At the MACE-MPA-0 (machine-learned potential) level, CaCuNiP2 [I-4m2] shows an elastic constant C44 of 53.47 GPa.
According to GGA-PBEsol, Sr2MnSnO6 [I4/m] has a maximum local spin moment of 2.658 Bohr magnetons.
At the SCAN level, ordered Hf0.5Zr0.5O2 [P-4m2] shows a calculated band gap of 4.9 eV.
At the PET-OMat-S (machine-learned potential) level, WTa3O8 [Cmmm] ((001) in-plane biaxial strain of +3%, no out-of-plane cell relaxation) shows an energy difference ΔE with respect to the unstrained lattice of 34.22 meV atom⁻¹ and a direction-averaged in-plane stress σip (positive for tension) of 13.87 GPa.